According to DFT-r2SCAN, GeSiO₄ [Cmmm] ((001)-plane biaxial strain: -3%, cell clamped out of plane) has a mean nearest-neighbour distance of 1.765 angstrom, a shortest center-to-vertex distance in the Ge coordination polyhedron of 1.837 angstrom and a d_max from Ge to its first coordination shell of 1.848 angstrom. At the DFT-r2SCAN level, Ta6O [C2/m] (+2.4% biaxial strain in the (001) plane, other dimensions held) shows a mean nearest-neighbour distance of 2.204 angstrom, a shortest center-to-vertex distance in the Ta coordination polyhedron of 2.077 angstrom and a d_max from Ta to its first coordination shell of 2.299 angstrom. According to DFT-r2SCAN, Mo₂Ge [P4/nmm] (in the Ti₂Ge lattice) has a mean nearest-neighbour distance of 2.624 angstrom and an average distance from the Mo site to its first coordination shell of 2.677 angstrom. At the DFT-r2SCAN level, Ga₃AlMg₂O₈ [R-3m] (+3% shear deformation between [11-20] and [1-100]) shows a mean nearest-neighbour distance of 1.948 angstrom, a shortest center-to-vertex distance in the Al coordination polyhedron of 1.930 angstrom and a d_max from Al to its first coordination shell of 1.937 angstrom.